Simulation summary

## LaY4Al2, thin film exposing the (11-20) face, about 8 Å thick (on the ordered crystal's own axes), with Cd for the outermost Al
r²SCAN results
work function: 3.32 eV